Calculated properties

r2SCAN+D3(BJ) gives a Li atom occupying a Cd lattice site (LiCd) in Mg$_{2}$CdHgSe$_{4}$ [P3m1, No. 156] (1/4 substitution) an energy of substitution of 0.03 eV.
r2SCAN+rVV10 predicts that a Ge atom occupying an Al lattice site (GeAl) in sodium aluminum hexafluoride (Na$_{3}$AlF$_{6}$) [P2$_{1}$/c, No. 14] (1/4 substitution) has an energy of substitution of 7.28 eV.
HSE06 gives the point defect Sn(In) in cubic Cu4 Dy1 In1 [No. 216] (substitution level 1/4) (remark: doubtful: it includes the strain energy of another functional's geometry) an energy of substitution of -3.65 eV.
HSE06 gives a N atom occupying an O lattice site (NO) (next to 2 Sc and 2 Y) in YSc$_{2}$O$_{4}$ [Cmcm, No. 63] (1/24 substitution) an energy of substitution of 2.24 eV.
optPBE-vdW gives Pd substituting for Co in Fe2Co [P-6m2] (1 in 18) (remark: doubtful: it includes the strain energy of another functional's geometry) an energy of substitution of 1.34 eV.
HSE06+D3(BJ) predicts that a Te atom occupying an I lattice site (TeI) in NbSe$_{2}$IBr [P-1, No. 2] (1/6 substitution) has an energy of substitution of 1.65 eV.
r2SCAN predicts that a Co atom occupying a Cu lattice site (CoCu) in IrCuAl$_{6}$ [P4/mmm, No. 123] (1/4 substitution) has an energy of substitution of -0.63 eV.
HSE06+D3(BJ) predicts that a S atom occupying a Se lattice site (SSe) (next to 1 Bi and 2 Sb) in Bi$_{3}$Sb$_{3}$Se$_{2}$Te$_{7}$ [Cm, No. 8] (1/6 substitution) has an energy of substitution of 0.02 eV.
mBEEF gives a K atom occupying a Ba lattice site (KBa) in Ba$_{3}$Mg$_{4}$Zn$_{4}$ [I-42m, No. 121] (1/9 substitution) (remark: doubtful: it includes the strain energy of another functional's geometry) an energy of substitution of 0.91 eV.
r2SCAN+SOC gives In substituting for Al (site 3 of 4) in Ti3Al7 [P-1] (1 in 21) (remark: doubtful: it includes the strain energy of another functional's geometry) an energy of substitution of 0.72 eV.
MACE-MPA-0 (machine-learned potential) gives an Al atom occupying a Cu lattice site (AlCu) (site 1 of 2) in Cu$_{3}$AsS$_{4}$ [I-42m, No. 121] (1/12 substitution) an energy of substitution of -1.43 eV.
HSE06 predicts that Al substituting for Si in Ti3SiO8 [P2/m] (1 in 4) (remark: doubtful: it includes the strain energy of another functional's geometry) has an energy of substitution of 1.35 eV.
HSE06 predicts that a Pb atom occupying a Sn lattice site (PbSn) in Ni$_{3}$Sn [I4/mmm, No. 139] (1/8 substitution) has an energy of substitution of 1.20 eV.
r2SCAN+rVV10 predicts that a Ga atom occupying a Sn lattice site (GaSn) in TiRhCoSn [F-43m, No. 216] (1/8 substitution) (remark: not the ground state) has an energy of substitution of -0.38 eV.
r2SCAN predicts that an Al atom occupying a Ga lattice site (AlGa) in YCoGa [P31m, No. 157] (1/9 substitution) (remark: doubtful: the cells may differ in a second way, such as a distortion that only some of them made, so their differences needn't come from the stated change) has an energy of substitution of -0.11 eV.
optB88-vdW gives a K atom occupying a La lattice site (KLa) (7-fold site) in La$_{4}$Ni$_{3}$Pb$_{4}$ [R3, No. 146] (1/12 substitution) (remark: doubtful: it includes the strain energy of another functional's geometry) an energy of substitution of 1.10 eV.